Calculated properties

Calculations on substitutional defect Co_Mo in an unsupported 2H-MoTe2 sheet one monolayer thick with rev-vdW-DF2 yield a stable charge state at midgap Fermi level of 0.00 e.
Calculations on the reaction HCl(g) → HCl(surface, split or whole) on initially bare amorphous InGaZnO4, after adsorbing 6.0 HCl per nm² (1.16 nm² cell) with RPBE//r2SCAN+rVV10 (remark: not checked against measurements; a rebuilt layer, which a real surface needn't reach; one patch of a glass that a learned potential made) yield an integral reaction energy at this coverage, averaged from zero coverage of -1.22 eV and an incremental reaction energy, averaged from 3.4 per nm² up to this coverage of -0.82 eV.
Calculations on a Ga atom (with a share of the trapped electrons; neighbours O at 1.86, 1.89 and 1.97 Å; nearest metal Zn at 2.35 Å; 3.22 Å from the defect) at an O vacancy holding one H (charge -1; as H on metal; the missing O was bonded to 2 Ga and 1 Zn; nearest metals Zn at 1.6 Å, Ga at 1.8 Å, Zn at 3.0 Å, Ga at 3.2 Å and Zn at 3.3 Å) in amorphous ternary oxide containing gallium and zinc in a mole ratio of 1 to 2 with HSE06 on r2SCAN geometries (remark: such values missed their lab check; a learned potential made the glass; metals trap two of the electrons, and in HSE06 such forms are almost never as stable as charge +1) yield a ⁷¹Ga C_Q of 26.3 MHz and a quadrupolar asymmetry of 0.68.
With transition-state theory on ωB97M-V//r2SCAN+rVV10, we obtain for the etch step (*O)3Si(OH) + FNO(g) → (*O)3SiF + OH(NO)(g) (FNO replacing OH) on α-cristobalite SiO2(101) with 4.9 ≡Si-OH per nm² (one OH per surface Si bearing it) (lateral cell area of 1.63 nm²) (remark: r2SCAN+rVV10 missed its lab check on barriers; a lower path may exist) a common logarithm of the reaction frequency per free site in s⁻¹ at 25 °C, gas supplied at 1 Torr of -5.8, a common logarithm of the reaction frequency per free site in s⁻¹ at 250 °C, gas supplied at 1 Torr of -3.0, a common logarithm of the reaction frequency per free site in s⁻¹ at 600 °C, gas supplied at 1 Torr of -1.3, a lg(k/s⁻¹) at 25 °C, reactant already adsorbed of -0.9, a lg(k/s⁻¹) at 250 °C, reactant already adsorbed of 4.5 and a lg(k/s⁻¹) at 600 °C, reactant already adsorbed of 7.4.
With ωB97M-V/SMD//B3LYP-D4, we obtain for the aqueous cleavage of the Si-H bond of Si-H at a corner of a ten-atom cage cut from silicon and capped with H, as on a (111) face (a cluster model of silicon) by F⁻ (with 3 extra explicit water molecules and 1 M etchant, via an associative route) (remark: this method missed its lab check) a Gibbs free energy change from the separated reactants to the product complex at 25 °C of -2.3 kJ/mol.
With ωB97M-V//r2SCAN+rVV10, we obtain for the reaction O-GaMe2* + H2O → O-GaMe(OH)* + CH4 (co-reactant's ligand exchange; following O-H* + GaMe3 → O-GaMe2* + CH4; the grafted Ga is bonded to one O and one OH of the surface) on hydroxylated bixbyite In2O3(111), with 3.4 bridging OH per nm² (1.78 nm² cell) (remark: not checked against measurements) an energy of adsorption before reaction, with negative values for bound states of -1.08 eV, a net reaction energy including product desorption, from separated reactants to separated products of -0.05 eV, an energy change from the separated reactants to the separated products, at the energetically preferred site found of -1.06 eV, a reaction energy excluding product desorption (separated reactants to adsorbed products) of -0.30 eV and a desorption energy of the gas-phase product of 0.25 eV.
With r2SCAN+rVV10, we obtain for a Pca2_1 HfO2(001) ferroelectric capacitor with RuAl(110) top and bottom electrodes in short circuit (single-domain film of 8 cation layers, sharp interfaces, RuAl (CsCl structure) strained to the film lattice, P relative to cubic fluorite) (remark: not checked against measurements) a ratio of the out-of-plane polarization in the middle of the film to that of the bulk of 109 %.
Calculations on H2(ads) → 2 H(ads) on Ru(0001) with 13.8 preadsorbed H atoms per nm² (simulation cell of 1.02 nm² in the surface plane) with r2SCAN+rVV10//rev-vdW-DF2 (remark: not checked against measurements) yield a reaction energy for separately adsorbed reactants and products of -0.80 eV.
Calculations on the Si-N cleavage reaction in silicon nitride wet etching by aqueous HF2⁻ (model cluster Si(NH2)2F-NHSiH3) (1 further explicit water, etchant at 1 mol/L, associative path) with ωB97M-V/SMD//B3LYP-D4 (remark: this method missed its lab check; with so few waters the separated reactants lie too high, so the etchant seems too reactive) yield an electronic complexation energy (reactant complex minus separated reactants) of -29.7 kJ/mol, an electronic energy of the first transition state (Si–F bond formation with hydrogen transfer) with respect to the isolated reactants of -18.3 kJ/mol, an electronic energy of intermediate 1 (adduct) referenced to the infinitely separated reactants of -51.1 kJ/mol, a relative electronic energy of TS2 (2 H transfers, separated reactants as zero) of -39.2 kJ/mol, an electronic energy of the adduct intermediate IM2 with respect to the separated reactants of -90.7 kJ/mol and an electronic energy of TS3 (Si–F bond formation) relative to separated reactants of -39.6 kJ/mol.
Calculations on 2H-MoS2 (P63/mmc) with As on 6.25% of the S sites (2.3×10²¹ cm⁻³) (bulk layered crystal, periodic array of neutral dopants, at the undoped r2SCAN+rVV10 lattice, no spin-orbit coupling) with r2SCAN on r2SCAN+rVV10 geometries (remark: not checked against measurements) yield a doping-induced valence band edge shift (aligned at the host cores) of 0.222 eV, a Bloch spectral weight of the VB edge of 90 %, an As share of the VB edge of 7.1 %, a conduction-band shift ΔE_c relative to the undoped crystal, aligned at the host cores of 0.041 eV, an unfolded weight at the conduction band edge E_c of 92 % and a fraction of the conduction band edge state on arsenic of 0.7 %.
With r2SCAN on r2SCAN+rVV10 geometries, we obtain for a surface Al atom (bonded to 6 Ru and 3 Al, and to F of the adsorbate; level with the adsorbate-free surface's top heavy atom) beside reacted CF2 (split into CF (on Ru) and F (on Al)) on RuAl(110) (clean surface) (at a coverage of 1.00/nm²) (remark: other products may be lower) a ground-state Bader charge of Al of 2.10 e and a QTAIM charge of Al in the presence of the core hole, including the hole's charge of 1.01 e.
Calculations on the PtCl4²⁻ ion in water solution (singlet with a square-planar ligand arrangement) with B3LYP-D4/C-PCM with 12 explicit outer waters yield an average first-shell Pt–Cl distance of 2.356 Å, a number of H-bonds donated to outer-shell waters of 0.00 and a number of HOH···solute hydrogen bonds from the outer waters of 9.